- rhombohedral Sn2HfS3Se3 (space group R3, no. 146), free-standing 2D crystal, layer count 2: HSE06+D3 calculated smallest direct gap 1.594 eV
- A15 Mo3Al (space group Pm-3n), Bi substituting for Mo, 1 in 24: HSE06 substitution energy E_sub 4.10 eV